{"compound": "yttrium titanium cobalt hydride (YTi2CoH6)", "space_group": "#38", "method": "r2SCAN", "density of states within about 0.2 eV of the Fermi energy [states/eV per atom]": 0.428}
{"compound": "rhombohedral GaLaO3", "space_group": "#167", "system": "initialized in the R-3c phase", "method": "PBE", "total-energy difference E − E_Pm-3m [meV per atom]": -60.05}
{"compound": "CaC2-type BaO2", "system": "[110] axis strained uniaxially by +1.5%", "method": "PBEsol", "calculated energy gap [eV]": 1.98}
{"compound": "fluorite CdF2", "experimental value": "static permittivity 8.33 (300 K, 100 kHz to 10 MHz)", "method": "r2SCAN", "static εr": 7.9}